Computed values

Calculations on one HF molecule on free-standing graphene with a divacancy whose 4 rim atoms are replaced by O with transition-state theory on RPBE-D3(0) on r2SCAN+rVV10 geometries (remark: not checked against measurements; rough, by a factor of ten or more; no tunnelling) yield a log10 of the rate of crossing the barrier through the sheet in s⁻¹ (per opening, from the gas at 1 bar, 25 °C) of -52.5 and a log10 of the rate of crossing the barrier through the sheet in s⁻¹ (per opening, from the gas at 1 bar, 400 °C) of -20.7.

With transition-state theory on RPBE-D3(0) on r2SCAN+rVV10 geometries, we obtain for one He atom on free-standing monolayer h-BN with a four-atom hole (one N and its three neighbours) whose 6 rim atoms are replaced by O (remark: not checked against measurements; rough, by a factor of ten or more; no tunnelling) a log10 of the rate of crossing the barrier through the sheet in s⁻¹ (per opening, from the gas at 1 bar, 25 °C) of 4.5 and a log10 of the rate of crossing the barrier through the sheet in s⁻¹ (per opening, from the gas at 1 bar, 400 °C) of 6.1.